First-principles data

a freestanding ZrO₂ membrane with (001) faces and 6 cation layers, derived from the monoclinic P21/c polymorph (each face with 2 extra O in peroxide form per 27 Å² surface cell) was studied in LDA on r²SCAN+rVV10 geometries (remark: not checked against measurements), where its surface energy per unit area (mean of both faces, relative to the crystal and free O2 at 0 K) equals 1.66 J/m2, its formation energy relative to monoclinic P21/c bulk and gas-phase O₂ at 0 K equals 464.8 meV per cation, its ΔE per O added as peroxide (from bare film + O₂, ΔE < 0 favourable) equals -0.147 eV and its magnitude of the vacuum-level offset between the two faces equals 0.00 eV.
a freestanding (011)-oriented HfO₂ thin film 12 cation layers thick, cut from the ferroelectric orthorhombic Pca2_1 phase (polar c axis, F⁻ adsorption on the positive face and F-for-O substitution on the negative face, 1 of each per 37 Å² surface cell) was studied in PBEsol on r²SCAN+rVV10 geometries (remark: not checked against measurements), where its surface energy per unit area (mean of both faces, relative to the crystal and free HF and H2O at 0 K) equals 0.96 J/m2, its excess energy over the bulk monoclinic (P21/c) polymorph and free HF and H₂O molecules at 0 K equals 244.7 meV per cation, its bulk energy of the parent phase with respect to monoclinic P21/c bulk equals 60.0 meV per cation, its total-energy change from the pristine slab per charge pair introduced at the surfaces, with HF as reactant and H₂O as product (negative = exothermic) equals -4.816 eV and its E_vac(P+ face) − E_vac(P− face) equals 2.10 eV.
a freestanding Hf₀.₅Zr₀.₅O₂ membrane with (1̄01) faces and 16 cation layers, derived from the monoclinic P21/c polymorph (clean surfaces, Hf and Zr occupying alternate lattice planes) was studied in LDA on r²SCAN+rVV10 geometries (remark: not checked against measurements), where its surface energy per unit area (mean of both faces) equals 1.63 J/m2, its energy with respect to the bulk monoclinic (P21/c) phase equals 222.4 meV per cation and its magnitude of the vacuum-level offset between the two faces equals 0.00 eV.